HSE06 run on In vacancy with 2 added H atoms near the amorphous HfO₂/amorphous In₂O₃ interface, 0.8 Å deep in a-In₂O₃, measured from interface 1 (remark: one site in one model; includes a wider rearrangement of the stack; not checked against measurements) finished: energy change on passivation, atoms exchanged with H₂ molecules, Fermi level at midgap of amorphous In₂O₃ (negative if exothermic) = -4.22 eV
HSE06 on r²SCAN geometries run on a-In-Ga-O (cation ratio In:Ga = 2:1), O atom (bonded to 3 In and 1 Ga; to 2 In and 1 Ga without the defect; 2.71 Å from the defect) at an O vacancy with one H 2.6 Å away (charge -1; as H on metal; the missing O was bonded to 3 In and 1 Ga; the metals nearest to the vacant site are In at 1.7 Å, Ga at 2.2 Å, In at 2.2 Å, Ga at 2.5 Å and Ga at 3.5 Å) (remark: such values missed their lab check; a learned potential made the glass; metals trap two of the electrons, and in HSE06 such forms are almost never as stable as charge +1; the sign means little, as η is near 1) finished: oxygen-17 quadrupolar coupling C_Q = 2.00 MHz
DD-PBE0 on HSE06 geometries run on hexagonal gallium mononitride, defect pair of Li substituting for Ga and As substituting for N, charge -1, spin 1/2, about C3v symmetry, nucleus: Ga with 4 N at 1.89 to 1.97 Å, 3.57 Å from the atom with the most spin, mean of 6 alike finished: ⁶⁹Ga quadrupolar coupling constant CQ = -20.0 MHz, local spin population from Voronoi analysis = -0.001 electrons
r²SCAN molecular dynamics run on fluorinated wurtzite ZnO(0001), with 5.6 bridging F per nm², recoil ejection of F from the surface, 5.553 eV F recoil perpendicular to and away from the surface, site 0.01 Å below the outermost atom, 3 F–Zn surface bonds, cell area 1.08 nm², 0 K, one run (remark: the fragment may still share charge with the slab where its flight was stopped) finished: strongest attractive force pulling the fluorine atom back towards the surface = 2.36 eV/Å, F rise at F_max = 0.89 Å, polar ejection angle θ as the F clears the surface = 2 degrees, parallel kinetic energy E∥ of F on clearing the surface = 0.00 eV, slab kinetic energy at the moment of F escape = 0.24 eV, maximum substrate atom displacement at the moment of F escape = 0.22 Å
one-shot HSE06 on r²SCAN+rVV10 orbitals and geometries run on unsupported slab model of β-Ga₂O₃(001) built from 6 cation layers of the C2/m crystal, indexing cell 12.2 × 3.0 × 5.8 Å, biaxial strain: -2%, adsorbates: none (remark: not checked against measurements) finished: γ_surf (mean of both faces, relative to the equally strained crystal) = 1.4 J/m^2, energy relative to the bulk β (C2/m) phase without strain = 294.2 meV per cation
HSE06 on r²SCAN geometries run on amorphous In-Ga oxide (In:Ga = 3:1), In atom (neighbours O at 2.11, 2.13, 2.20, 2.30 and 2.38 Å; H at 1.81 Å; nearest metal In at 3.22 Å; 1.81 Å from the defect) at an O vacancy holding two H (charge 0; as two H on metals; the missing O was bonded to 4 In; nearest metals In at 2.2 Å, In at 2.2 Å, In at 2.2 Å, In at 2.4 Å and In at 3.7 Å) (remark: such values missed their lab check, which had only other elements; a learned potential made the glass) finished: ¹¹⁵In quadrupolar coupling constant C_Q = -249 MHz, η (EFG) = 0.16
RPBE//rev-vdW-DF2 run on SiH2I2 adsorbed on Ru/Si-terminated CsCl-type RuSi(110) precovered with 6.2 CO per nm², lateral cell area: 0.97 nm² (remark: the same calculation in rev-vdW-DF2 missed its lab check on clean surfaces; it may split as it lands) finished: adsorbate binding energy (negative = attractive) = 0.70 eV, adsorption energy difference from the bare surface (positive if weaker) = 1.49 eV
r²SCAN ΔSCF run on monoclinic hafnium(IV) oxide, defect pair of Ta substituting for Hf and Si substituting for Hf, charge +1, atom: Si with 4 O at 1.64 to 1.72 Å, part of the defect (remark: such values missed their lab check; the frozen core may make Si's shifts 10 to 20% too large) finished: Si 2p BE shift referenced to the silicon-on-hafnium defect with charge 0 = 0.13 eV, initial-state Si 2p binding-energy shift with respect to the Si_Hf defect with charge 0 = 0.12 eV, final-state contribution to the Si 2p core-level shift relative to Si on the Hf site in charge state 0 = 0.01 eV
binary-encounter-Bethe (BEB) theory on G0W0 levels//ωB97X-D3(BJ) run on gaseous Se(iPr)2, name: diisopropylselenium (remark: not checked against measurements) finished: total electron impact ionisation cross-section at 10 eV = 0.610 Å², total electron impact ionisation cross-section at 12 eV = 1.58 Å², total electron impact ionisation cross-section at 15 eV = 4.02 Å², total electron impact ionisation cross-section at 20 eV = 9.26 Å², total electron impact ionisation cross-section at 30 eV = 16.6 Å², total electron impact ionisation cross-section at 50 eV = 22.0 Å²
RPBE run on undercoordinated In with one dangling bond, two bonds to As and one to O near the interface of HfO₂-capped, In-terminated InAs(001), 0.3 Å into the InAs from interface 1, the upper cation-terminated (001) face of InAs against HfO2, total charge 0, reaction: among the atoms of In• + HF, a step that breaks As-In and F-H and forms As-H (remark: one path at one site in one model; not checked against measurements) finished: EFS − EIS = -0.29 eV
HSE06 on r²SCAN geometries run on a-Ga-Zn-O (cation ratio Ga:Zn = 1:1), Zn atom (bonded to 4 O; 3.93 Å from the defect) at an O vacancy holding one H (charge -1; as H on metal; the missing O was bonded to 2 Ga and 1 Zn; nearest metals Zn at 1.7 Å, Ga at 1.7 Å, Ga at 2.1 Å, Zn at 3.4 Å and Ga at 3.5 Å) (remark: such values missed their lab check; a learned potential made the glass; metals trap two of the electrons) finished: ⁶⁷Zn quadrupolar coupling constant C_Q = -12.4 MHz
ωB97M-V//ωB97X-D3(BJ) run on product complex of the gas-phase protolysis Rh(acac)(cod) + (CH3)3CNH2 → Rh((CH3)3CNH)(cod) + Hacac, singlet; Hacac: acetylacetone (enol), acac: acetylacetonate, cod: 1,5-cyclooctadiene (remark: not checked against measurements) finished: enthalpy minus the summed enthalpies of the isolated reactants, all at 298 K = 106.1 kJ/mol
HSE06 run on HfSiO₄ (hafnium(IV) silicate) in I4₁/amd, tetragonal, defect pair of P substituting for Si and F substituting for O, charge +1, spin 1/2, about Cs symmetry, nucleus: O with 1 P at 1.54 Å and 2 Hf at 2.26 Å, 1.54 Å from the atom with the most spin (remark: this charge is never the stable one) finished: ¹⁷O principal hyperfine coupling constant (smallest in magnitude) = -40.3 MHz, oxygen-17 hyperfine interaction tensor eigenvalue with the middle absolute value = -42.1 MHz, oxygen-17 hyperfine interaction tensor eigenvalue farthest from zero = -87.1 MHz, core-polarization contribution to the ¹⁷O isotropic hyperfine coupling constant = 10.8 MHz
PBEsol ΔSCF on r²SCAN+rVV10 geometries run on hydroxylated (111)-oriented slab of bixbyite In₂O₃ with 3.4 bridged OH groups per nm², C atom (in C12H33HfN4; bonded to 3 H and N; C-N 1.46 Å; one of 3 alike) of reacted Hf(NEtMe)4 (turned into C12H33HfN4 (with H from the slab, on O)), coverage = 0.56/nm2 (remark: its lab check passed, but had no case like this; other products may be lower) finished: BE(C 1s) relative to E_vac of the surface prior to adsorption (single-line experimental calibration) = 289.93 eV
RPBE on rescaled r²SCAN geometries run on Os₂Al₃ in I4/mmm, tetragonal, unsupported Ø 0.63 nm nanowire with [100] axial orientation, made, 7-atom Al₄Os₃ repeat unit (remark: functionals differ widely on its moments) finished: density of states at the Fermi level = 0.933 states/(eV atom)
r²SCAN run on BN (boron nitride) in F-43m, cubic, Ti substituting for B, total magnetic moment 1 μB for q = 0 and 2 μB for q = -1 (remark: such barriers missed their lab check, and real ones can be far lower) finished: electron capture barrier Eb (classical, CCD, initial charge state q = 0) = 0.04 eV, Marcus barrier height for electron trapping at the defect with charge 0 = 0.04 eV
harmonic transition-state theory on optB88-vdW//rev-vdW-DF2 run on BH₃* dissociation into BH₂* + H* on the Mo(321) surface at an acac coverage of 1.8 nm⁻², 1.67 nm² cell, acac: acetylacetonate (remark: the same calculation in rev-vdW-DF2 missed its lab check on clean surfaces' barriers; the layer has a lower arrangement that the search missed; any barrier to entering the layer is left out) finished: log10(reaction probability per collision from the gas) at 300 °C, site blocking by the layer ignored = 0.0
LAK on r²SCAN geometries run on amorphous Ga-Zn oxide (Ga:Zn = 5:1), Ga atom (bonded to 4 O; 3.50 Å from the defect) at an O vacancy holding one H (charge +1; as H on metal; the missing O was bonded to 3 Ga; nearest metals Ga at 1.9 Å, Ga at 2.0 Å, Ga at 2.1 Å, Ga at 3.0 Å and Ga at 3.5 Å) (remark: such values missed their lab check; a learned potential made the glass) finished: ⁷¹Ga NMR quadrupolar coupling parameter C_Q = -18.0 MHz
HSE06 run on amorphous indium gallium zinc oxide (In:Ga:Zn = 2:3:1 in atomic ratio) with interstitial oxygen, site hosting a peroxide anion at net defect charge 0, cation–O distances 1.97 Å (Ga), 2.33 and 2.57 Å (both In) for one atom, 2.28 and 2.43 Å (both In) for the other (remark: a learned potential made the glass; not checked against measurements, and a related check on crystals missed; the RPA puts such levels lower in energy; one site in one model) finished: E_CBM - E(0/−2) = 1.19 eV
LAK on r²SCAN geometries run on amorphous In-Zn oxide (In:Zn = 5:1), O atom (bonded to 3 In and 1 Zn; 3.41 Å from the defect) at an O vacancy with one H 2.1 Å away (charge -1; as H on metal; the missing O was bonded to 3 In; the metals nearest to the vacant site are In at 1.7 Å, In at 1.8 Å, In at 2.2 Å, In at 3.6 Å and In at 3.9 Å) (remark: such values missed their lab check; a learned potential made the glass; the structure isn't a minimum in HSE06; metals trap two of the electrons, and in HSE06 such forms are almost never as stable as charge +1; the sign means little, as η is near 1) finished: oxygen-17 quadrupolar coupling C_Q = 3.10 MHz
r²SCAN+rVV10 on rev-vdW-DF2 geometries run on bare Ir(111) substrate, ordered monolayer of the carboxylic acid C13H10O2 (R-COOH → RCOO* + ½ H2, R = biphenyl-4-yl), 5.24 molecules/nm², 2 per cell (remark: this kind of calculation missed its lab check; such changes were mostly too negative) finished: work function shift relative to the uncoated surface = -2.52 eV
RPBE run on Nb 3-atom cluster supported on TiN(111) with a complete NH layer occupying the next layer of N sites, before reaction with the surface (remark: the same calculation in r2SCAN+rVV10 missed its lab check; rests on an intact structure that is metastable against reacting with the surface; an idealized termination) finished: ΔE(upright or heaped − flat-lying) = 1.11 eV
HSE06 run on HfZrO₄ (hafnium zirconate) in Pc, monoclinic, defect pair of W substituting for Hf and Sc substituting for Hf, polar orthorhombic phase, Hf and Zr in alternate (001) planes, charge 0, spin 1/2, about C1 symmetry, nucleus: Zr with 7 O at 2.03 to 2.27 Å, 3.41 Å from the atom with the most spin (remark: hardly checked against measurements for such a metal; the isotropic part is numerically unsure by about 3 MHz; the isotropic part lacks core polarization) finished: isotropic component of the ⁹¹Zr hyperfine tensor = -7.65 MHz
r²SCAN run on diffusion of the pair of substitutional P and a vacancy on Ru sites along the Σ7 (321)[-111] symmetric tilt grain boundary in CsCl-type RuAl (remark: not checked against measurements; the defect's lowest form includes an antisite, and might come apart) finished: segregation energy of the defect from the RuAl lattice interior (negative = trapped at the boundary) = -2.76 eV
HSE06 ΔSCF run on compressively strained SiO₂/Si(001) (1.5% biaxial), Si atom (bonded to 3 O at 1.61 to 1.64 Å and 1 Si at 2.39 Å; 1.2 Å from the defect's centre; 3.3 Å into the amorphous SiO2 from the interface) at an O vacancy (charge 0; 2.7 Å into the amorphous SiO2 from the interface) in a stack (remark: atoms' shifts narrowly missed their lab check; one small model of the interface; the frozen core made Si's shifts 12% too large in test molecules) finished: Si 2p core-level shift relative to the same atom in the defect-free structure = -0.69 eV
HSE06 run on wurtzite aluminium nitride in P6₃mc, hexagonal, defect pair of Be substituting for Al and Be substituting for Al, charge -1, spin 1/2, about Cs symmetry, nucleus: Be with 4 N at 1.77 to 1.84 Å, part of the defect, 1.77 Å from the atom with the most spin finished: A_iso(⁹Be) = 4.28 MHz, axial hyperfine constant (A∥ − a_iso)/2 of the ⁹Be nucleus = -1.04 MHz, CQ(⁹Be) = 0.24 MHz, local spin population from Voronoi analysis = -0.007 electrons, spin-up minus spin-down s occupation in the atom's PAW sphere = -0.003 electrons, spin-up minus spin-down p occupation in the atom's PAW sphere = -0.007 electrons
ωB97M-V/C-PCM//B3LYP-D4 run on rupture of the Si–Si bond in SiH(OH)₂-SiH₃ (a cluster representing silicon) on acid hydrolysis with H₃O⁺ in aqueous medium, adduct-free direct pathway, 1 M etchant, 3 added explicit waters (remark: this method missed its lab check; probably too high, as the hydronium must stay beside the bond) finished: Gibbs free energy barrier at 25 °C (largest rise from the reactants or any preceding minimum) = 160.1 kJ/mol, log10 of the Eyring rate constant per bond (s⁻¹) at 25 °C and 1 M etchant = -15.3
r²SCAN+rVV10 run on polar orthorhombic (Pca21) ZrO2 with Al on 12.5% of the cation sites and compensating vacancies on 3.12% of the O sites, with the dopants clustered on neighbouring sites, stress-free, Zr28Al4O62 cell finished: crystal volume per cation-sublattice site = 33.15 Å^3, mean polar off-site displacement of the anion sublattice from fluorite = 0.223 Å
HSE06 on r²SCAN geometries run on amorphous In-Ga-Zn-O (In:Ga:Zn = 3:2:1), In atom (bonded to 6 O; 3.40 Å from the defect) at an O vacancy with one H 3.5 Å away (charge -1; as H on metal; the missing O was bonded to 1 Ga and 3 Zn; the metals nearest to the vacant site are Zn at 1.5 Å, Ga at 1.7 Å, Zn at 2.0 Å, In at 3.3 Å and Ga at 3.5 Å) (remark: such values missed their lab check, which had only other elements; a learned potential made the glass; metals trap two of the electrons, and in HSE06 such forms are almost never as stable as charge +1) finished: ¹¹⁵In quadrupolar coupling constant C_Q = 252 MHz
HISS run on C in Fd-3m, interstitial N, net spin 1 μB at charge 0 and 0 μB at charge -1 (remark: such values missed their lab check) finished: PL FWHM (0 K, electron capture, initial charge 0) = 0.18 eV, free-to-bound emission linewidth at 0 K (hole capture in charge state -1) = 0.18 eV
B2GP-PLYP-D3(BJ)//ωB97X-D3(BJ) run on gas-phase dissociative ionization e⁻ + GaMe3(thf) → GaMe3⁺ + THF + 2 e⁻, thf: tetrahydrofuran (remark: not checked against measurements) finished: thermodynamic threshold energy at 0 K = 9.20 eV
PBE0-D3(BJ)/SMD//B3LYP-D4 run on Si–Si oxidation by HO₂⁻(aq) in silicon modeled as the Si(SiH₃)(OH)₂-SiH₃ cluster, explicit solvation by 2 extra waters, 1 molar etchant, oxidation in more than one elementary step (remark: this method missed its lab check) finished: ΔG of the reactant complex vs. separated reactants (25 °C) = -8.7 kJ/mol, Gibbs energy of activation Δ‡G for TS1 measured from the isolated reactants (formation of the Si-O bond, 25 °C) = 20.6 kJ/mol, Gibbs energy of the addition intermediate at 25 °C measured from the isolated reactants = 5.7 kJ/mol, Gibbs free energy change from the separate reactants to transition state 2 (Si–O bond formation, Si–Si and O–O bond rupture, H transfer) at 25 °C = 7.7 kJ/mol, ΔGPC relative to isolated reactants (T = 25 °C) = -531.2 kJ/mol